Formula; Space group; Theory; Result; experiment
PdMnAg2F6; P21/c; r2SCAN+U; "ρ_calc 5.96 g/cm^3; energy relative to competing phases 32 meV per atom"; -
lithium chromium oxide (LiCrO2); R3m; r2SCAN+rVV10; calculated band gap 2.4 eV; -
BiLi2K; Fm-3m; DFT-r2SCAN; enthalpy of formation -0.6 eV per atom; -
MnCO3; P2/c; r2SCAN+U; "ρ_calc 3.56 g/cm^3; energy relative to competing phases 35 meV per atom"; MnCO3 (hexagonal, R-3c): density 3.7 g/cm³ (298 K)
Ti3O; R-3c; DFT-r2SCAN; magnetic moment per atom 0.0 μ_B/atom; -
Th2Mn12P7; P-6; DFT-r2SCAN; "site magnetic moment (max.) 3.78 Bohr magnetons; absolute value of the spin polarization at EF 10 %"; -
SrTlF3; P4/nmm; DFT-r2SCAN; enthalpy of formation -3.3 eV per atom; -
Heusler Ni2MnGe; Fm-3m; DFT-r2SCAN; "ρ_calc 8.48 g/cm^3; energy relative to competing phases 18 meV per atom; cohesive energy per atom 4.39 eV per atom; D(EF) 0.52 per eV per atom"; -